- CuFeO(OH)2F in P2_1/m: r2SCAN+U+rVV10 volume per atom 9 Å³/atom
- Fe6Ge2Si in P-62m: DFT (r2SCAN) volume per atom 12 Å³/atom